First-principles data

According to DFT-r2SCAN, NaBa4B10O18ClF2 (P21/c) has an ε_∞ (r2SCAN) of 2.73. According to DFT-r2SCAN, the (100) surface of AgPd3S4 (P42/m) has a surface energy γ of 0.76 J m-2. Experimentally, USb (NaCl type, Fm-3m) has an ordered moment of 2.8 μB (for U). At the DFT-r2SCAN level, cubic USb (uranium antimonide) (Pm-3m) shows a highest magnetic moment on any atom of 2.72 Bohr magnetons, a saturation magnetisation μ_0M_s of 0.66 T, a Fermi-level spin polarization magnitude of 58 % and an energy advantage of parallel spin alignment over the best alternative arrangement of 136 meV per magnetic atom. According to DFT-HSE06, TbTiTaO6 (Pna21) has a formation energy per atom of -3.34 eV per atom.